Computed values

r2SCAN+rVV10 run on CePt (#63) finished: net magnetic moment μ = 0.52 μB per atom
DFT (LDA) run on 1T-NiTe2 finished: net magnetic moment μ = 0.00 μB per atom